Simulation summary

Cu2K4AsSb (No. 38)
functional: PET-OMat-S (machine-learned potential)
Hill-averaged shear modulus GH: 8.34 GPa
Hill-averaged Young's modulus: 21.92 GPa
Voigt-Reuss-Hill Poisson ratio ν_VRH: 0.314
aggregate compressional wave velocity VP: 3.091 km/s
shear sound speed (polycrystalline): 1.610 km/s
Debye temperature ΘD from the average sound velocity: 170.8 K

GaAl3Te10 (No. 1)
functional: PET-OMAD-S+D3(BJ) (machine-learned potential)
Hill-averaged shear modulus GH: 18.59 GPa
Hill-averaged Young's modulus: 46.33 GPa
highest Gamma-point phonon wavenumber of the calculated cell: 364.2 cm-1
ΔH_mix relative to Al2Te5 (C2/m) and Ga2Te5 (C2/m): 1.110 meV atom⁻¹
Voigt-Reuss-Hill Poisson ratio ν_VRH: 0.246